First-principles data

Formula; Space group; Method; Remark; Result
Hf3TiS2Se6; C2; r2SCAN+D3(BJ); -; calculated minimum direct band gap 0.584 eV
La4MgIn3; R-3m; HSE06 hybrid DFT; doubtful: it includes the strain energy of another functional's geometry; ΔHf -0.5 eV per atom
In2Al3Sb5; Imm2; PET-MAD-S 1.6 (machine-learned potential); -; Debye temperature (elastic) 234.3 K
Fe3NiGa12; Amm2; DFT (PBEsol); -; mean atomic volume 15 Å^3/atom